First-principles data

We ran r2SCAN on technetium incorporated on the zirconium sublattice (Tc_Zr) in baddeleyite (ZrO₂) (net spin 0 μB at charge +3 and 1 μB at charge +2) (remark: such values missed their lab check) and found that its relaxation energy (charge +3, from the geometry of charge +2) is 0.66 eV, its Huang Rhys factor (charge +3, from the geometry of charge +2) is 14, its effective phonon energy (charge +3, along the +3/+2 configuration coordinate) is 38 meV, its relaxation energy (charge +2, from the geometry of charge +3) is 0.76 eV, its Huang Rhys factor (charge +2, from the geometry of charge +3) is 16 and its effective phonon energy (charge +2, along the +3/+2 configuration coordinate) is 39 meV.
When oxygen incorporated on the arsenic sublattice complexed with a gallium vacancy (O_As–V_Ga) in GaAs (net spin 1 μB at charge -1 and 0 μB at charge -2) is calculated with r2SCAN (remark: such values missed their lab check), the relaxation energy (charge -1, from the geometry of charge -2) is 0.09 eV, the Huang Rhys factor (charge -1, from the geometry of charge -2) is 6.8, the effective phonon energy (charge -1, along the -1/-2 configuration coordinate) is 12 meV, the relaxation energy (charge -2, from the geometry of charge -1) is 0.12 eV, the Huang Rhys factor (charge -2, from the geometry of charge -1) is 8.5 and the effective phonon energy (charge -2, along the -1/-2 configuration coordinate) is 13 meV.
We ran HISS on Ga on In's site next to a vacancy of In in bixbyite In2O3 [Ia-3] (on the In site with 6 O neighbours at a mean 2.19 Å and the In site with 6 O neighbours at a mean 2.19 Å, net spin 2 μB at charge +1 and 1 μB at charge 0) (remark: the same atoms are lower as another defect; such values missed their lab check) and found that its relaxation energy (charge +1, from the geometry of charge 0) is 1.20 eV, its Huang Rhys factor (charge +1, from the geometry of charge 0) is 38, its effective phonon energy (charge +1, along the +1/0 configuration coordinate) is 28 meV, its relaxation energy (charge 0, from the geometry of charge +1) is 1.27 eV, its Huang Rhys factor (charge 0, from the geometry of charge +1) is 36 and its effective phonon energy (charge 0, along the +1/0 configuration coordinate) is 32 meV.
When Al on Ge's site next to S on Ge's site in diamond-cubic Ge [Fd-3m] (net spin 0 μB at charge +1 and 1 μB at charge 0) is calculated with DD-r2SCAN (remark: depends on the cell's size; such values missed their lab check), the relaxation energy (charge +1, from the geometry of charge 0) is 0.04 eV, the Huang Rhys factor (charge +1, from the geometry of charge 0) is 2.9, the effective phonon energy (charge +1, along the +1/0 configuration coordinate) is 15 meV, the relaxation energy (charge 0, from the geometry of charge +1) is 0.04 eV, the Huang Rhys factor (charge 0, from the geometry of charge +1) is 2.6 and the effective phonon energy (charge 0, along the +1/0 configuration coordinate) is 13 meV.
We ran DD-r2SCAN on scandium incorporated on the hafnium sublattice complexed with an oxygen vacancy (Sc_Hf–V_O) in monoclinic HfO₂ (on the O site with 4 Hf neighbours at a mean 2.20 Å, net spin 0 μB at charge -1 and 1 μB at charge -2) (remark: the pair isn't bound at some charges; such values missed their lab check) and found that its relaxation energy (charge -1, from the geometry of charge -2) is 0.80 eV, its Huang Rhys factor (charge -1, from the geometry of charge -2) is 21, its effective phonon energy (charge -1, along the -1/-2 configuration coordinate) is 30 meV and its effective phonon energy (charge -2, along the -1/-2 configuration coordinate) is 29 meV.
When oxygen incorporated on the fluorine sublattice (O_F) in CaF₂ [Fm3̄m] (net spin 1 μB at charge +2 and 0 μB at charge +1) is calculated with DD-r2SCAN (remark: such values missed their lab check), the relaxation energy (charge +2, from the geometry of charge +1) is 2.21 eV, the Huang Rhys factor (charge +2, from the geometry of charge +1) is 64, the effective phonon energy (charge +2, along the +2/+1 configuration coordinate) is 30 meV, the relaxation energy (charge +1, from the geometry of charge +2) is 2.40 eV, the Huang Rhys factor (charge +1, from the geometry of charge +2) is 70 and the effective phonon energy (charge +1, along the +2/+1 configuration coordinate) is 30 meV.
We ran DD-r2SCAN on Cu on Y's site in cubic Y2O3 [Ia-3] (on the Y site with 6 O neighbours at a mean 2.28 Å, net spin 2 μB at charge +2 and 1 μB at charge +1) (remark: the same atoms are lower as another defect; such values missed their lab check) and found that its relaxation energy (charge +2, from the geometry of charge +1) is 1.27 eV, its Huang Rhys factor (charge +2, from the geometry of charge +1) is 33, its effective phonon energy (charge +2, along the +2/+1 configuration coordinate) is 34 meV, its relaxation energy (charge +1, from the geometry of charge +2) is 1.30 eV, its Huang Rhys factor (charge +1, from the geometry of charge +2) is 31 and its effective phonon energy (charge +1, along the +2/+1 configuration coordinate) is 37 meV.
When iron incorporated on the titanium sublattice (Fe_Ti) in rutile TiO₂ (net spin 3 μB at charge +1 and 4 μB at charge 0) is calculated with HSE06 (remark: one charge is never the lowest (negative U); the spin is unsure; a lower electronic state was found; depends on the cell's size; from an extrapolated curve; such values missed their lab check), the relaxation energy (charge +1, from the geometry of charge 0) is 1.02 eV and the Huang Rhys factor (charge +1, from the geometry of charge 0) is 29.
When gold incorporated on the silicon sublattice (Au_Si) in 3C-SiC [F4̄3m] (net spin 2 μB at charge -1 and 1 μB at charge -2) is calculated with r2SCAN (remark: the spin is unsure; one charge would lose its carrier to a band; such values missed their lab check), the relaxation energy (charge -1, from the geometry of charge -2) is 0.22 eV, the Huang Rhys factor (charge -1, from the geometry of charge -2) is 4.2, the effective phonon energy (charge -1, along the -1/-2 configuration coordinate) is 39 meV, the relaxation energy (charge -2, from the geometry of charge -1) is 0.21 eV, the Huang Rhys factor (charge -2, from the geometry of charge -1) is 4.0 and the effective phonon energy (charge -2, along the -1/-2 configuration coordinate) is 40 meV.
When calcium incorporated on the gallium sublattice (Ca_Ga) in beta-Ga₂O₃ [C2/m] (on the Ga site with 6 O neighbours at a mean 2.00 Å, net spin 1 μB at charge 0 and 0 μB at charge -1) is calculated with HISS (remark: such values missed their lab check), the relaxation energy (charge 0, from the geometry of charge -1) is 1.33 eV, the Huang Rhys factor (charge 0, from the geometry of charge -1) is 37, the effective phonon energy (charge 0, along the 0/-1 configuration coordinate) is 31 meV, the relaxation energy (charge -1, from the geometry of charge 0) is 1.52 eV, the Huang Rhys factor (charge -1, from the geometry of charge 0) is 37 and the effective phonon energy (charge -1, along the 0/-1 configuration coordinate) is 36 meV.
When a tin vacancy (V_Sn) in rutile SnO₂ (net spin 2 μB at charge -2 and 1 μB at charge -3) is calculated with DD-r2SCAN (remark: one charge is never the lowest (negative U); such values missed their lab check), the relaxation energy (charge -2, from the geometry of charge -3) is 1.29 eV, the Huang Rhys factor (charge -2, from the geometry of charge -3) is 37, the effective phonon energy (charge -2, along the -2/-3 configuration coordinate) is 30 meV, the relaxation energy (charge -3, from the geometry of charge -2) is 1.41 eV, the Huang Rhys factor (charge -3, from the geometry of charge -2) is 37 and the effective phonon energy (charge -3, along the -2/-3 configuration coordinate) is 34 meV.
We ran r2SCAN on As on Zn's site in wurtzite ZnO [P63mc] (net spin 0 μB at charge +3 and 1 μB at charge +2) (remark: one charge is never the lowest (negative U); from an extrapolated curve; such values missed their lab check) and found that its relaxation energy (charge +2, from the geometry of charge +3) is 0.78 eV and its Huang Rhys factor (charge +2, from the geometry of charge +3) is 23.
We ran HSE06 on tantalum incorporated on the cadmium sublattice (Ta_Cd) in CdTe (net spin 0 μB at charge +3 and 1 μB at charge +2) (remark: such values missed their lab check) and found that its relaxation energy (charge +3, from the geometry of charge +2) is 0.27 eV, its Huang Rhys factor (charge +3, from the geometry of charge +2) is 22, its effective phonon energy (charge +3, along the +3/+2 configuration coordinate) is 12 meV, its relaxation energy (charge +2, from the geometry of charge +3) is 0.30 eV, its Huang Rhys factor (charge +2, from the geometry of charge +3) is 22 and its effective phonon energy (charge +2, along the +3/+2 configuration coordinate) is 13 meV.
When sodium incorporated on the aluminum sublattice (Na_Al) in AlN (net spin 2 μB at charge +2 and 3 μB at charge +1) is calculated with HSE06 (remark: the spin is unsure; may be a broken-symmetry spin state; such values missed their lab check), the relaxation energy (charge +2, from the geometry of charge +1) is 0.52 eV, the Huang Rhys factor (charge +2, from the geometry of charge +1) is 7.5, the effective phonon energy (charge +2, along the +2/+1 configuration coordinate) is 55 meV, the relaxation energy (charge +1, from the geometry of charge +2) is 0.42 eV, the Huang Rhys factor (charge +1, from the geometry of charge +2) is 6.3 and the effective phonon energy (charge +1, along the +2/+1 configuration coordinate) is 48 meV.
We ran HSE06 on a platinum substitutional complexed with an oxygen interstitial (Pt_Si–Oᵢ) in Si (net spin 1 μB at charge +1 and 0 μB at charge 0) (remark: such values missed their lab check) and found that its relaxation energy (charge +1, from the geometry of charge 0) is 0.11 eV, its Huang Rhys factor (charge +1, from the geometry of charge 0) is 6.1, its effective phonon energy (charge +1, along the +1/0 configuration coordinate) is 18 meV, its relaxation energy (charge 0, from the geometry of charge +1) is 0.13 eV, its Huang Rhys factor (charge 0, from the geometry of charge +1) is 6.8 and its effective phonon energy (charge 0, along the +1/0 configuration coordinate) is 19 meV.
We ran HISS on calcium incorporated on the gallium sublattice complexed with phosphorus incorporated on the nitrogen sublattice (Ca_Ga–P_N) in GaN (net spin 1 μB at charge 0 and 0 μB at charge -1) (remark: the pair isn't bound at some charges; such values missed their lab check) and found that its relaxation energy (charge 0, from the geometry of charge -1) is 0.59 eV, its Huang Rhys factor (charge 0, from the geometry of charge -1) is 17, its effective phonon energy (charge 0, along the 0/-1 configuration coordinate) is 29 meV, its relaxation energy (charge -1, from the geometry of charge 0) is 0.62 eV, its Huang Rhys factor (charge -1, from the geometry of charge 0) is 18 and its effective phonon energy (charge -1, along the 0/-1 configuration coordinate) is 29 meV.
We ran r2SCAN on carbon incorporated on the oxygen sublattice (C_O) in ordered Hf₀.₅Zr₀.₅O₂ [Pc] (on the O site with 2 Hf + 2 Zr neighbours at a mean 2.19 Å, net spin 1 μB at charge -1 and 0 μB at charge -2) (remark: one charge is never the lowest (negative U); such values missed their lab check) and found that its relaxation energy (charge -1, from the geometry of charge -2) is 0.94 eV, its Huang Rhys factor (charge -1, from the geometry of charge -2) is 26, its effective phonon energy (charge -1, along the -1/-2 configuration coordinate) is 29 meV, its relaxation energy (charge -2, from the geometry of charge -1) is 0.97 eV, its Huang Rhys factor (charge -2, from the geometry of charge -1) is 26 and its effective phonon energy (charge -2, along the -1/-2 configuration coordinate) is 30 meV.
We ran HISS on nitrogen incorporated on the sulfur sublattice (N_S) in 2H-MoS₂ [P6₃/mmc] (net spin 1 μB at charge 0 and 0 μB at charge -1) (remark: such values missed their lab check) and found that its relaxation energy (charge 0, from the geometry of charge -1) is 0.04 eV, its Huang Rhys factor (charge 0, from the geometry of charge -1) is 1.3, its effective phonon energy (charge 0, along the 0/-1 configuration coordinate) is 28 meV, its relaxation energy (charge -1, from the geometry of charge 0) is 0.04 eV, its Huang Rhys factor (charge -1, from the geometry of charge 0) is 1.4 and its effective phonon energy (charge -1, along the 0/-1 configuration coordinate) is 30 meV.
When iridium incorporated on the gallium sublattice (Ir_Ga) in GaP (net spin 0 μB at charge 0 and 1 μB at charge -1, in a metastable form at charge -1) is calculated with DD-r2SCAN (remark: the spin is unsure; a lower electronic state was found; such values missed their lab check), the relaxation energy (charge 0, from the geometry of charge -1) is 0.25 eV, the Huang Rhys factor (charge 0, from the geometry of charge -1) is 16, the effective phonon energy (charge 0, along the 0/-1 configuration coordinate) is 15 meV, the relaxation energy (charge -1, from the geometry of charge 0) is 0.17 eV, the Huang Rhys factor (charge -1, from the geometry of charge 0) is 11 and the effective phonon energy (charge -1, along the 0/-1 configuration coordinate) is 14 meV.
When antimony incorporated on the gallium sublattice (Sb_Ga) in CuAu-type In₀.₅Ga₀.₅As (net spin 0 μB at charge +2 and 1 μB at charge +1) is calculated with DD-r2SCAN (remark: such values missed their lab check), the relaxation energy (charge +2, from the geometry of charge +1) is 0.20 eV, the Huang Rhys factor (charge +2, from the geometry of charge +1) is 12, the effective phonon energy (charge +2, along the +2/+1 configuration coordinate) is 15 meV, the relaxation energy (charge +1, from the geometry of charge +2) is 0.18 eV, the Huang Rhys factor (charge +1, from the geometry of charge +2) is 12 and the effective phonon energy (charge +1, along the +2/+1 configuration coordinate) is 14 meV.
When C on Si's site next to Ge on Si's site in β-Si3N4 [P63/m] (net spin 1 μB at charge +1 and 0 μB at charge 0, in a metastable form at charge 0) is calculated with DD-r2SCAN (remark: such values missed their lab check), the relaxation energy (charge 0, from the geometry of charge +1) is 1.51 eV.
We ran HISS on a magnesium vacancy (V_Mg) in MgO (net spin 2 μB at charge 0 and 1 μB at charge -1) (remark: such values missed their lab check) and found that its relaxation energy (charge 0, from the geometry of charge -1) is 1.39 eV, its Huang Rhys factor (charge 0, from the geometry of charge -1) is 22, its effective phonon energy (charge 0, along the 0/-1 configuration coordinate) is 56 meV, its relaxation energy (charge -1, from the geometry of charge 0) is 1.66 eV, its Huang Rhys factor (charge -1, from the geometry of charge 0) is 24 and its effective phonon energy (charge -1, along the 0/-1 configuration coordinate) is 64 meV.
When sulfur incorporated on the oxygen sublattice complexed with zirconium incorporated on the silicon sublattice (S_O–Zr_Si) in quartz (SiO₂) [P3₂21] (net spin 1 μB at charge -1 and 0 μB at charge -2) is calculated with DD-r2SCAN (remark: it has rearranged away from the named sites; a lower electronic state was found; such values missed their lab check), the relaxation energy (charge -1, from the geometry of charge -2) is 2.60 eV and the relaxation energy (charge -2, from the geometry of charge -1) is 2.43 eV.
We ran DD-r2SCAN on iridium incorporated on the silicon sublattice (Ir_Si) in zinc-blende Si₀.₅Ge₀.₅ (an ordered alloy, net spin 0 μB at charge +1 and 1 μB at charge 0) (remark: such values missed their lab check) and found that its relaxation energy (charge +1, from the geometry of charge 0) is 0.11 eV, its Huang Rhys factor (charge +1, from the geometry of charge 0) is 8.5, its effective phonon energy (charge +1, along the +1/0 configuration coordinate) is 13 meV, its relaxation energy (charge 0, from the geometry of charge +1) is 0.11 eV, its Huang Rhys factor (charge 0, from the geometry of charge +1) is 8.3 and its effective phonon energy (charge 0, along the +1/0 configuration coordinate) is 13 meV.
When a silicon-on-hafnium antisite defect (Si_Hf) in zircon-type HfSiO₄ (net spin 2 μB at charge +2 and 1 μB at charge +1) is calculated with HSE06 (remark: the same atoms are lower as another defect; such values missed their lab check), the relaxation energy (charge +2, from the geometry of charge +1) is 0.83 eV, the Huang Rhys factor (charge +2, from the geometry of charge +1) is 21, the effective phonon energy (charge +2, along the +2/+1 configuration coordinate) is 30 meV, the relaxation energy (charge +1, from the geometry of charge +2) is 1.11 eV, the Huang Rhys factor (charge +1, from the geometry of charge +2) is 26 and the effective phonon energy (charge +1, along the +2/+1 configuration coordinate) is 36 meV.
When Sc on Ce's site in ceria (CeO2) [Fm-3m] (net spin 2 μB at charge +1 and 1 μB at charge 0) is calculated with HSE06 (remark: the same atoms are lower as another defect; such values missed their lab check), the relaxation energy (charge +1, from the geometry of charge 0) is 0.87 eV, the Huang Rhys factor (charge +1, from the geometry of charge 0) is 26, the effective phonon energy (charge +1, along the +1/0 configuration coordinate) is 30 meV, the relaxation energy (charge 0, from the geometry of charge +1) is 1.37 eV, the Huang Rhys factor (charge 0, from the geometry of charge +1) is 38 and the effective phonon energy (charge 0, along the +1/0 configuration coordinate) is 33 meV.
When Hg on Al's site in α-Al2O3 [R-3c] (net spin 2 μB at charge +1 and 1 μB at charge 0) is calculated with DD-r2SCAN (remark: such values missed their lab check), the relaxation energy (charge +1, from the geometry of charge 0) is 1.06 eV, the Huang Rhys factor (charge +1, from the geometry of charge 0) is 22, the effective phonon energy (charge +1, along the +1/0 configuration coordinate) is 37 meV, the relaxation energy (charge 0, from the geometry of charge +1) is 1.15 eV, the Huang Rhys factor (charge 0, from the geometry of charge +1) is 24 and the effective phonon energy (charge 0, along the +1/0 configuration coordinate) is 37 meV.
We ran DD-r2SCAN on tin incorporated on the lanthanum sublattice (Sn_La) in A-La₂O₃ (net spin 0 μB at charge +1 and 1 μB at charge 0, in a metastable form at charge +1) (remark: one charge is never the lowest (negative U); such values missed their lab check) and found that its relaxation energy (charge +1, from the geometry of charge 0) is 1.34 eV, its Huang Rhys factor (charge +1, from the geometry of charge 0) is 45, its effective phonon energy (charge +1, along the +1/0 configuration coordinate) is 25 meV, its relaxation energy (charge 0, from the geometry of charge +1) is 1.52 eV, its Huang Rhys factor (charge 0, from the geometry of charge +1) is 48 and its effective phonon energy (charge 0, along the +1/0 configuration coordinate) is 28 meV.
We ran r2SCAN on interstitial H in zinc-blende ZnS [F-43m] (net spin 0 μB at charge +1 and 1 μB at charge 0) (remark: a lower electronic state was found; one charge is never the lowest (negative U); from an extrapolated curve; such values missed their lab check) and found that its relaxation energy (charge 0, from the geometry of charge +1) is 1.58 eV.
When Mn on Al's site in rhombohedral LaAlO3 [R-3c] (net spin 4 μB at charge 0 and 5 μB at charge -1) is calculated with DD-r2SCAN (remark: such values missed their lab check), the relaxation energy (charge 0, from the geometry of charge -1) is 1.45 eV, the Huang Rhys factor (charge 0, from the geometry of charge -1) is 33, the effective phonon energy (charge 0, along the 0/-1 configuration coordinate) is 39 meV, the relaxation energy (charge -1, from the geometry of charge 0) is 1.55 eV, the Huang Rhys factor (charge -1, from the geometry of charge 0) is 36 and the effective phonon energy (charge -1, along the 0/-1 configuration coordinate) is 39 meV.
We ran HISS on Li on C's site in C [Fd-3m] (net spin 2 μB at charge +1 and 3 μB at charge 0) (remark: the spin is unsure; such values missed their lab check) and found that its relaxation energy (charge +1, from the geometry of charge 0) is 0.18 eV, its Huang Rhys factor (charge +1, from the geometry of charge 0) is 1.8, its effective phonon energy (charge +1, along the +1/0 configuration coordinate) is 98 meV, its relaxation energy (charge 0, from the geometry of charge +1) is 0.18 eV, its Huang Rhys factor (charge 0, from the geometry of charge +1) is 1.6 and its effective phonon energy (charge 0, along the +1/0 configuration coordinate) is 108 meV.
When a zinc-on-gallium antisite defect complexed with a gallium vacancy (Zn_Ga–V_Ga) in InGaZnO₄ [P2/m] (with its cations ordered, net spin 1 μB at charge -1 and 0 μB at charge -2) is calculated with r2SCAN (remark: one charge is never the lowest (negative U); the spin is unsure; the pair isn't bound at some charges; such values missed their lab check), the relaxation energy (charge -2, from the geometry of charge -1) is 1.42 eV.